Task: estimate the HSE06-D3(BJ)//r2SCAN+rVV10 result for the etch step (*Si)3Si• + CCl4(g) → (*Si)3SiCl + CCl3(g) (the dangling bond taking Cl from CCl4) on Si(111), with one F on each top Si atom (1.15 nm² cell) (remark: this method missed its lab check on barriers; no saddle was found; semilocal DFT tends to lower or remove radicals' barriers; the barrier from the intact adsorbed state is unknown).
Answer: overall energy barrier, desorption included (largest energy rise from any state to any later state) 0.29 eV

Q: What does ωB97X-D3(BJ) give for the gas-phase reaction MoF6 + CH3OH → Mo(CH3O)F5 + HF?
A: The r(Mo–F) of the reacting bond in the first reactant is 1.82 Å, the Mayer bond order of the reacting Mo-F bond in the first reactant is 0.97, the Hirshfeld stockholder charge of the first reactant's molybdenum atom is 1.15 e, the length of the reacting H–O bond in the second reactant is 0.96 Å and the Mayer bond index for the H-O bond that reacts in the second reactant is 0.98.

Task: estimate the r2SCAN+rVV10 result for adsorbed SiCl3 on bare Cu(111) (molecular adsorbate, areal density 1.14 nm⁻²).
Answer: Bader net charge on the adsorbed molecule or its fragments -0.23 e, work function change upon adsorption 0.22 eV and size of the Hirshfeld-partitioned spin moment on the adsorbed species 0.00 Bohr magnetons

Task: estimate the harmonic transition-state theory on rev-vdW-DF2 result for the reaction Rh(Me-amd)* + H* → Rh* + HMe-amd* on Rh(111) (HMe-amd: N,N'-dimethylacetamidine, Me-amd: N,N'-dimethylacetamidinate) (remark: this method missed its lab check on barriers; the saddle is only one stage's, and another may be higher; DFT didn't follow the whole path).
Answer: log10 of the forward rate constant in s⁻¹ at 200 °C, per site at unit coverages 7.0, log10 of the forward rate constant in s⁻¹ at 300 °C, per site at unit coverages 8.2, log10 of the forward rate constant in s⁻¹ at 400 °C, per site at unit coverages 9.0 and log10 of the reverse rate constant in s⁻¹ at 300 °C, per site at unit coverages 11.1

Q: What does r2SCAN give for an O atom (bonded to 2 In and 1 Ga; 2.85 Å from the defect) at an O vacancy holding one H (charge +1; as H on metal; the missing O was bonded to 2 In and 1 Ga; nearest metals In at 2.0 Å, In at 2.2 Å, Ga at 2.9 Å, Ga at 3.1 Å and Zn at 3.2 Å) in low-density amorphous structure of InGaZnO4 at 5.53 grams per cubic centimetre (remark: not checked against measurements; a learned potential made the glass; without the cell's charged background, about 0.2 eV higher per unit of positive charge; with the core hole its sign may differ)?
A: The initial-state oxygen 1s core-electron binding energy minus its mean value in the film without defects is -0.32 eV and the initial-state chemical shift of the O 1s XPS binding energy from the same atom's defect-free value is 0.13 eV.

Q: What does r2SCAN on r2SCAN+rVV10 geometries give for an N atom (in C11H24N3Zr; bonded to H, 2 C and Zr; donating an H bond to O) of reacted ZrCp(NMe2)3 (turned into C11H24N3Zr (with H from the slab, on O)) on amorphous SiO2 with 4.1 OH groups/nm² (surface concentration Γ = 0.69 nm⁻²) (remark: one small patch, and a learned potential made the glass; the surface is metastable, as it has a lower form; other products may be lower)?
A: The atoms-in-molecules (AIM) charge on N in the ground state is -1.19 e, the q_Bader(N) with the core hole (hole charge included) is -1.21 e and the gain in QTAIM electron population of the adsorbate due to the core hole (exaggerates the charge transfer) is 0.05.

Task: estimate the r2SCAN result for B-doped wurtzite AlN with B on 2.08% of cation sites (fully relaxed, one Al47BN48 SQS, uniform switching through the layered hexagonal (P6_3/mmc) structure) (remark: the same calculation in r2SCAN+rVV10 missed its lab check; real films switch at far lower fields).
Answer: intrinsic coercive field from max. dE/dP along the path, forward switching 33.3 MV/cm and backward-switching intrinsic E_c, from the steepest gradient of the energy–polarization path 33.4 MV/cm

Task: estimate the HSE06 on r2SCAN+rVV10 geometries result for R-stacked bilayer H-MoTe2 in the AbA BcB configuration (biaxial strain of -4%, stacking sequence read from the bottom up, capital letters denote anions) (remark: not checked against measurements).
Answer: valence band maximum relative to the vacuum above (at M) -5.015 eV, layer 1 character of the valence-band maximum (bottom layer = 1) 36 %, layer 2 character of the valence-band maximum (bottom layer = 1) 64 %, E_CBM at wave vector 0.58 × ΓK w.r.t. the vacuum above the top surface -3.728 eV, CBM weight on layer 1 from the bottom 56 % and CBM weight on layer 2 from the bottom 44 %